Simulation summary

Within transition-state theory on HSE06-D3(BJ)//r2SCAN+rVV10, H2 adsorbed on amorphous SiO2 with 4.1 OH per nm², carrying the product of O-H* + Mo(cht)(CO)3 → O-Mo(CO)3(cht·H)* (surface cell area 1.45 nm², p = 10 Pa) (remark: not checked against measurements; one patch of a glass that a learned potential made; the slab has a lower form) is found to have a log10 of the equilibrium fractional coverage by the intact molecule, ignoring reactions (250 °C) of -7.4.